DFT results

ordered In0.75Al0.25P0.25As0.75 in R3m | r2SCAN | computed VBM–CBM gap 0.75 eV
ordered MgS0.5Se0.5 in I4_1/amd, under 2 GPa | r2SCAN (remark: without LO-TO splitting) | highest-frequency Γ mode without LO–TO splitting 302 cm⁻¹